Calculated properties

At the HSE level, the (010) surface of La4RuAu (C2/c) (12.7 Å film) shows a computed VBM–CBM gap of 0.00 eV. According to r²SCAN, the WNb3CN3 (11-20) surface (P3m1) (5.9 Å film) has a work function of 4.19 eV. At the HSE level, CaBa3TeSe3 (Amm2) (remark: doubtful) shows an electron band mass of 0.40 m₀. According to optPBE-vdW, Fe2Mn4GeSi (P-4m2) (remark: doubtful) has an electronic density of states near the Fermi level (within about 0.4 eV) of 0.702 states/eV per atom, a spin polarization near EF of 65.50 % and a largest local spin magnetic moment μ_spin of 2.633 Bohr magnetons.